Simulation summary

Crystal; Symmetry; Theory; Result
wollastonite-type CaGeO3; -; hybrid DFT (HSE06); "calculated least direct gap 5.55 eV; calculated band gap with spin-orbit coupling 5.42 eV"
LiSrSb; Pnma; hybrid DFT (HSE06); "calculated least direct gap 1.18 eV; calculated band gap with spin-orbit coupling 1.00 eV"
KMoOCl5; C2/m; hybrid DFT (HSE06); calculated least direct gap 1.57 eV
MnSi3C2N2; P-4m2; hybrid DFT (HSE06); calculated least direct gap 2.83 eV